Simulation summary

[PET-OMat-S (machine-learned potential)] Hg2GeSiAs4 (I-4), under uniaxial strain of -1% in the [001] direction: energy relative to the unstrained structure = 0.317 meV atom⁻¹, σ (uniaxial, tension positive) = -0.401 GPa
[PBEsol] MgSnP2O8 (C2/m), (100)-plane biaxial strain: -1%: energy relative to the unstrained structure = 1.547 meV atom⁻¹, avg. in-plane stress (+ = tension) = -2.199 GPa
[GFN1-xTB (tight binding)] GeBi2SeTe3 (R3m), +3.6% biaxial strain in the (11-20) plane: energy relative to the unstrained structure = 17.51 meV atom⁻¹, avg. in-plane stress (+ = tension) = 2.611 GPa
[EAM (force field)] CsCl-type AuMg, (001)-plane biaxial strain: +2.25%: energy relative to the unstrained structure = -2.863 meV atom⁻¹, avg. in-plane stress (+ = tension) = -0.964 GPa